Simulation summary

Q: What does r2SCAN+rVV10 give for a (0 0 1)-oriented surface of AsP3S6 (P21/m) (remark: about 0.5 eV less on a face of like energy)?
A: The depth of the conduction band minimum below the vacuum level in semilocal DFT is 3.50 eV and the ionization potential (semilocal DFT) is 5.88 eV.

Q: What does hybrid DFT (HSE06) give for Ba2CaMoO6 (I4/m)?
A: The calculated energy band gap is 3.5 eV.